| Formula | System | Theory | Remark | Result |
|---|---|---|---|---|
| amorphous Al2O3 with a surface OH density of 7.2 nm⁻² | Cl atom (bonded to Al; accepting an H bond from O; one of 3 alike) of intact adsorbed AlCl3, at a coverage of 0.90/nm² | HSE06 ΔSCF on r2SCAN+rVV10 geometries | its lab check passed, but had no case like this; one small patch, and a learned potential made the glass; the surface is metastable, as it has a lower form; a bond of the surface opens | Cl 2p3/2 XPS binding energy referred to the vacuum level of the surface before adsorption and calibrated to a single measured peak 204.23 eV |
| bare Si(100) slab with p(2×2) dimer buckling | Cl atom (bonded to Al) of intact adsorbed AlCl3, at a coverage of 0.85/nm² | r2SCAN ΔSCF on r2SCAN+rVV10 geometries | its lab check passed, but had no case like this | Cl 2p3/2 XPS binding energy referred to the vacuum level of the surface before adsorption and calibrated to a single measured peak 204.53 eV |
| adsorbate-free Mo (110) facet | Cl atom (bonded to Hf, and to 3 Mo of the surface; one of 2 alike) of intact adsorbed HfCp2Cl2, at a coverage of 0.89/nm² | r2SCAN ΔSCF on r2SCAN+rVV10 geometries | its lab check passed, but had no case like this; at best metastable, as a reacted form is lower | E_B(Cl 2p3/2) (E_F = 0, calibrated to one experimental line) 199.89 eV |
| amorphous Si3N4 bearing 4.3 NH2 groups and 4.3 NH groups per square nanometer | Cl atom (bonded to Si) of intact adsorbed SiH2Cl2, at a coverage of 0.86/nm² | r2SCAN ΔSCF on r2SCAN+rVV10 geometries | its lab check passed, but had no case like this; one small patch, and a learned potential made the glass; the surface is metastable, as it has a lower form | Cl 2p3/2 XPS binding energy referred to the vacuum level of the surface before adsorption and calibrated to a single measured peak 203.76 eV |
| Ir(111) with one fcc-bound O atom per four top-layer Ir atoms (2×2 periodicity) | Cl atom (in ClGe; bonded to Ge) of reacted GeCl4 (split into ClGe (on Ir) and 3 × Cl (on Ir)), at a coverage of 0.98/nm² | RPBE ΔSCF on r2SCAN+rVV10 geometries | its lab check passed, but had no case like this; other products may be lower | E_B(Cl 2p3/2) (E_F = 0, calibrated to one experimental line) 198.33 eV |
| OH-terminated m-HfO2(-111) (terminal OH: 2.3 nm⁻², bridging OH: 2.3 nm⁻²) | Cl atom (in Cl2HHfO; bonded to Hf, and to Hf of the surface) of the adsorbed product of the step O-HfCl3* + H2O → O-HfCl2(OH)* + HCl (earlier: HfCl4 binds at O-H and loses Cl as HCl), at a coverage of 0.76/nm² | r2SCAN ΔSCF on r2SCAN+rVV10 geometries | its lab check passed, but had no case like this; the product may have lower forms | Cl 2p3/2 XPS binding energy referred to the vacuum level of the surface before adsorption and calibrated to a single measured peak 203.67 eV |
| bare, unpassivated (110) InP | Cl atom (in ClMoO2; bonded to Mo) of the adsorbed product of the step MoO2Cl2 → MoO2Cl* + Cl*, at a coverage of 0.68/nm² | HSE06 ΔSCF on r2SCAN+rVV10 geometries | its lab check passed, but had no case like this; the product may have lower forms; less sure, as electrons probably drifted into a level that the hole pulls down | Cl 2p3/2 XPS binding energy referred to the vacuum level of the surface before adsorption and calibrated to a single measured peak 204.43 eV |
| bare NiSi(010), in the setting Pnma, whose b is the shortest axis | Cl atom (in Cl4Mo; bonded to Mo, and to 2 Ni of the surface) of reacted MoCl5 (split into Cl4Mo (on Ni and Si) and Cl (on Si)), coverage 0.89 per nm² | r2SCAN ΔSCF on r2SCAN+rVV10 geometries | its lab check passed, but had no case like this; the thin slab distorts; the surface is metastable, as it has a lower form; other products may be lower | E_B(Cl 2p3/2) (E_F = 0, calibrated to one experimental line) 198.43 eV |
| hydroxylated (0001) slab of hexagonal La2O3 (OH coverage: 10.0 nm⁻²) | Cl atom (in ClMoO2; bonded to Mo) of the adsorbed product of the step O-H* + MoO2Cl2 → O-MoO2Cl* + HCl, at a coverage of 0.83/nm² | HSE06 ΔSCF on r2SCAN+rVV10 geometries | its lab check passed, but had no case like this; one of several forms of this termination; the surface is metastable, as it has a lower form; the product may have lower forms; a little less sure, as it converged slowly | Cl 2p3/2 XPS binding energy referred to the vacuum level of the surface before adsorption and calibrated to a single measured peak 202.41 eV |
| adsorbate-free Al (111) facet | Cl atom (bonded to Hf; one of 2 alike) of intact adsorbed HfCl4, at a coverage of 0.91/nm² | RPBE ΔSCF on r2SCAN+rVV10 geometries | its lab check passed, but had no case like this | E_B(Cl 2p3/2) (E_F = 0, calibrated to one experimental line) 198.61 eV |
| bare, unpassivated (100) TiN | Cl atom (bonded to Ti of the surface) of the adsorbed product of the step HfCl4 → HfCl3* + Cl*, at a coverage of 0.86/nm² | RPBE ΔSCF on r2SCAN+rVV10 geometries | its lab check passed, but had no case like this; the program warned about the relaxation's electronic state; the product may have lower forms | E_B(Cl 2p3/2) (E_F = 0, calibrated to one experimental line) 198.05 eV |
| fluorinated wurtzite ZnO(10-10), with 11.9 F per nm² | Cl atom (in ClMoO2; bonded to Mo) of reacted MoO2Cl2 (split into ClMoO2 (on F, O and Zn) and Cl (on Zn)), at a coverage of 0.75/nm² | PBEsol ΔSCF on r2SCAN+rVV10 geometries | its lab check passed, but had no case like this; the surface is metastable, as it has a lower form; other products may be lower | Cl 2p3/2 XPS binding energy referred to the vacuum level of the surface before adsorption and calibrated to a single measured peak 205.67 eV |